Computed values

## Ru(0001) fully covered with fcc-site H, surface Ru atom (bonded to 2 H and 9 Ru, and to N of the adsorbate; level with the adsorbate-free surface's top heavy atom; one of 3 alike) beside intact adsorbed NH, 0.99 nm⁻² coverage
r²SCAN on r²SCAN+rVV10 geometries results
remark: at best metastable, as a reacted form is lower; a bond of the surface opens
net Bader charge of the ruthenium atom in the ground state: 0.31 e
q_Bader(Ru) with the core hole (hole charge included): -0.02 e

## gas-phase dissociative ionization e⁻ + Ru(CO)4(SMe2) → Ru(CO)4 + Me2S⁺ + 2 e⁻
B2GP-PLYP-D3(BJ)//ωB97X-D3(BJ) results
remark: not checked against measurements
reaction threshold energy from thermochemistry at 0 K: 9.78 eV

## MoI2* → MoI* + I* on Mo(110) precovered with 10.7 N/nm², 1.12 nm² surface supercell
harmonic transition-state theory on rev-vdW-DF2 results
remark: this method missed its lab check on clean surfaces' barriers; the layer rearranges into a lower form than its reference; the surface itself rearranges; the layer has a lower arrangement that the search missed; the barrier may be too high, as the path starts above the reactants' lowest state; the layer rearranges into a higher form than its reference, and a lower one may exist
log10 of the reverse rate constant in s⁻¹ at 300 °C, per site at unit coverages: -1.3

## amorphous SiO2 slab terminated with OH at an areal density of 4.1 nm⁻², etch step (*O)2SiF2 + COF2(g) → (*O)SiF3 + *OCOF (COF2 breaking the Si-O back bond; once the site has reacted with 1 HF), central Si with r(Si–F) = 1.57, 1.58 Å and r(Si–O) = 1.59, 1.61 Å before reaction, scissile bond 1.61 Å, A_cell = 1.45 nm²
HSE06-D3(BJ)//r²SCAN+rVV10 results
remark: one patch of a glass that a learned potential made; one site of one small amorphous model; the surface is metastable, as it has a lower form
calculated energy gap Eg of the thin slab with its surface states prior to the reaction: 7.41 eV
vacuum-referenced highest occupied eigenvalue of the slab prior to the step: -8.98 eV
slab LUMO energy vs. vacuum before the reaction step: -1.57 eV
calculated thin-slab energy gap at the reaction saddle point, taking surface states into account: 7.23 eV
calculated electronic gap of the thin slab model with surface-bound products, counting surface states: 7.32 eV

## the gas-phase dissociation AlFI2⁺ → AlFI + I⁺
ωB97M-V//ωB97X-D3(BJ) results
remark: not checked against measurements
ΔE_diss(0 K): 3.94 eV

## layered Ruddlesden-Popper perovskite Sr2TiO4, epitaxial (001) film, +1% in-plane biaxial strain, I4/mmm symmetry
r²SCAN+rVV10 results
remark: not checked against measurements
average bond length dav of Sr: 2.667 Å
minimum first-shell bond length R_min of Sr: 2.458 Å
effective co-ordination number of strontium: 8.6
greatest distance of any Sr atom from its ideal site: 0.03 Å
average bond length dav of Ti: 1.963 Å
minimum first-shell bond length R_min of Ti: 1.957 Å

## Si dangling bond (backed by two Si and one O) with added NH2 near the interface of HfO2/SiO2 on Si(001), 0.6 Å below the upper SiO2/Si(001) interface (interface 1), in the Si
hybrid DFT (HSE06) results
remark: one site in one model; the site was built around H, so may be tight; a lower structure may be missing; not checked against measurements
NH2 binding energy (positive = bound) vs. the free radical, charge state 0 before and after: 3.90 eV
binding energy (positive if bound) relative to a free NH2 radical (Fermi level at the VBM of Si): 3.50 eV
binding energy (positive if bound) relative to a free NH2 radical (Fermi level at mid-gap of Si): 3.90 eV
binding energy (positive if bound) relative to a free NH2 radical (Fermi level at the CBM of Si): 3.90 eV

## 4H-SiC, Y atom occupying a C lattice site (Y_C), 4H, C(k) site, q = +2, 1 unpaired electron, off-center Y, phonon-carrier scattering neglected, defect concentration 1×10²⁰ cm⁻³, T = 300 K, RTA
HSE06 (partly with r²SCAN force constants) + T-matrix and Boltzmann transport results
remark: the same calculation in r2SCAN missed its lab check on dopants that give free carriers; the defect's scattering is probably a little low; leaves out scattering by the defect's spin or reorientation; from a small supercell, whose images affect the defect strongly
frequency below which phonons contribute 50% of κL: 2.1 THz
cutoff phonon mean free path for 50% accumulation of κ_lat: 2200 nm

## sp²-bonded amorphous BN, one NH3 molecule, site of lowest insertion energy in one supercell, nearest atom of the unperturbed glass 2.02 Å from its center, tightest contact N–B 1.62 Å
r²SCAN on r²SCAN+rVV10 geometries results
remark: not checked against measurements; the glass is a bond-switching model; for the intact gas, which may also react with the glass
incorporation energy relative to the isolated gas species (negative if bound): -1.25 eV

## bare Cu(111), reaction Ru(tmm)(CO)3 → Ru(CO)3* + tmm* (Ru(tmm)(CO)3 = tricarbonyl(trimethylenemethane)ruthenium) at a full inhibitor layer of aniline (bound by aniline → C6H6N* + ½ H2; 5.4 per nm²), less one molecule per cell,, 1.48 nm² cell
rev-vdW-DF2//r²SCAN+rVV10 results
remark: not checked against measurements
energy change of reaction from isolated reactants to adsorbed products: 1.71 eV

## germanium in place of an tungsten atom in amorphous W2N, avg. over sites
PBEsol on r²SCAN geometries results
remark: not checked against measurements; a learned potential made the glass; some hops end in hardly any well; only 1 site gave a value; sites were chosen for an easy hop of the host's atom
Em (hop into adjacent W vacancy): 2.58 eV
ΔEa vs W self-diffusion, vacancy hop (barrier difference − binding): -0.70 eV

## gas-phase reaction MgCl(hmds) → MgCl + hmds, hmds: bis(trimethylsilyl)amido
a collision-limit estimate on r²SCAN-D4//PBE0-D3(BJ) results
remark: not checked against measurements
log10 of an upper bound on the high-pressure rate constant in s⁻¹ at 200 °C: -22.5
log10 of an upper bound on the high-pressure rate constant in s⁻¹ at 300 °C: -15.3
log10 of an upper bound on the high-pressure rate constant in s⁻¹ at 400 °C: -10.3

## Si–Si scission by OH⁻(aq) at SiF2-Si in a Si(100) cluster model (edge site, H-terminated Si10 cage), microsolvated by 3 extra waters, 1 mol/L etchant, associative route
LC-ωPBE-D3(BJ)/SMD//B3LYP-D4 results
remark: this method missed its lab check; the change with temperature is unreliable; rough, as its top isn't a saddle
log10 of the pseudo-first-order Eyring rate constant per bond in s⁻¹ at 80 °C and 1 mol/L etchant: 4.8

## Al2O3/GaN(0001) stack, Al atom (bonded to 3 O at 1.74 to 1.85 Å and 1 Al at 2.65 Å; 1.6 Å from the defect's centre; 4.6 Å into the amorphous Al2O3 from the interface at the Ga face (0001) of GaN) at an O vacancy (charge 0; 4.8 Å into the amorphous Al2O3 from the interface at the Ga face (0001) of GaN) in a stack
r²SCAN ΔSCF on HSE06 geometries results
remark: atoms' shifts narrowly missed their lab check; one small model of the interface; the glass has partly ordered; the frozen core made Al's shifts 12% off in test molecules
Al 2p binding energy shift with respect to the same atom without the defect: -0.78 eV

## a-In-Zn-O (cation ratio In:Zn = 1:3), O atom (bonded to 1 In and 3 Zn; 3.80 Å from the defect) at an O vacancy holding two H (charge +2; as one H on metal and a hydroxyl; the missing O was bonded to 1 In and 3 Zn; nearest metals Zn at 2.0 Å, Zn at 2.3 Å, Zn at 2.4 Å, In at 2.4 Å and Zn at 3.2 Å)
LAK on r²SCAN geometries results
remark: such values missed their lab check; a learned potential made the glass
electric quadrupole coupling constant C_Q of the O-17 nucleus: 3.14 MHz

## (Mg, La) co-substituted perovskite CaTiO3 (1 Mg on Ti sites and 2 La on Ca sites per 8 formula units), minimum-energy configuration among those sampled, fully optimized, P1 symmetry, a ≤ b ≤ c in pseudocubic notation
DFT (LDA) results
remark: not checked against measurements; the perovskite cell's tilts and polarity may come from its cation order; functionals disagree on how polar it is; the cell is polar, so this may be a frozen ferroelectric's response; includes local shifts around the defects
ionic polarization P_ion (nominal charges): 4.2 μC cm⁻²